Computed values

chlorine–potassium neutral-atom pair in isolation, lowest electronic state found, relative to the separate atoms by scalar-relativistic LDA (remark: not checked against measurements) -> interatomic potential at 1.6 Å 7.173 eV, interatomic potential at 1.8 Å 0.970 eV, interatomic potential at 2 Å -2.333 eV, interatomic potential at 2.2 Å -3.930 eV
In-Ga-Zn oxide (amorphous, 2:3:1 metal atomic ratio), Ga atom (bonded to 4 O at 1.84 to 1.87 Å), defect-free, quenched sample 2 by LAK on r2SCAN geometries (remark: such values missed their lab check; a learned potential made the glass; the sign means little, as η is near 1) -> gallium-71 quadrupolar coupling C_Q -10.7 MHz